DFT results

Formula & Space group & Method & Result \\
\hline
triclinic Ba$_2$EuNpO$_6$ & P$\bar{1}$ & r²SCAN+U & mean Bader basin volume (Ba) 24.2 Å³; mean Bader basin volume (Eu) 16.0 Å³; mean Bader basin volume (Np) 14.3 Å³; mean Bader basin volume (O) 15.1 Å³ \\
hexagonal Os & P6$_3$/mmc & DFT (r2SCAN) & mean Bader basin volume (Os) 14.0 Å³ \\
monoclinic Tl$_2$YP$_2$S$_7$ & C2/c & r²SCAN+rVV10 & mean Bader basin volume (Tl) 31.8 Å³; mean Bader basin volume (Y) 14.7 Å³; mean Bader basin volume (P) 10.0 Å³; mean Bader basin volume (S) 28.4 Å³ \\
orthorhombic Ca$_2$NiCuGa & Imm2 & DFT (r2SCAN) & mean Bader basin volume (Ca) 14.8 Å³; mean Bader basin volume (Ni) 22.4 Å³; mean Bader basin volume (Cu) 22.0 Å³; mean Bader basin volume (Ga) 25.4 Å³ \\
tetragonal Sc$_5$Al$_2$Sb & I4/mcm & DFT (r2SCAN) & mean Bader basin volume (Sc) 14.5 Å³; mean Bader basin volume (Al) 31.5 Å³; mean Bader basin volume (Sb) 39.0 Å³ \\
monoclinic Y$_3$Mg$_4$Cu$_2$ & C2/m & DFT (r2SCAN) & mean Bader basin volume (Y) 21.9 Å³; mean Bader basin volume (Mg) 17.8 Å³; mean Bader basin volume (Cu) 38.4 Å³ \\
rhombohedral Sr$_2$Ni$_{15}$Zn$_2$ & R$\bar{3}$m & DFT (r2SCAN) & mean Bader basin volume (Sr) 15.9 Å³; mean Bader basin volume (Ni) 12.9 Å³; mean Bader basin volume (Zn) 11.6 Å³ \\
Ba2Ag(BO3)2 & C2/m & DFT (r2SCAN) & mean Bader basin volume (Ag) 17.1 Å³; mean Bader basin volume (Ba) 23.4 Å³; mean Bader basin volume (B) 1.6 Å³; mean Bader basin volume (O) 15.0 Å³ \\
monoclinic Na$_2$PbNpO$_6$ & P2$_1$/c & DFT (r2SCAN) & mean Bader basin volume (Na) 8.4 Å³; mean Bader basin volume (Pb) 13.8 Å³; mean Bader basin volume (Np) 13.9 Å³; mean Bader basin volume (O) 14.8 Å³ \\
rhombohedral Ca$_2$CuZn & R3m & r²SCAN+rVV10 & mean Bader basin volume (Ca) 24.7 Å³; mean Bader basin volume (Cu) 29.6 Å³; mean Bader basin volume (Zn) 30.3 Å³ \\
rhombohedral La$_3$AgZn$_8$ & R3m & DFT (r2SCAN) & mean Bader basin volume (La) 22.7 Å³; mean Bader basin volume (Ag) 22.8 Å³; mean Bader basin volume (Zn) 18.4 Å³ \\
monoclinic PdAu$_4$Zn & C2/m & DFT (r2SCAN) & mean Bader basin volume (Pd) 15.7 Å³; mean Bader basin volume (Au) 17.9 Å³; mean Bader basin volume (Zn) 11.4 Å³ \\